ScB7N8 (Amm2) was studied in rev-vdW-DF2, where its formation energy from the elements equals -1.04 eV per atom. Within DFT-PBEsol, Pb2TeO5 (C2/c) (remark: doubtful) is found to have a formation energy from the elements of -1.23 eV per atom.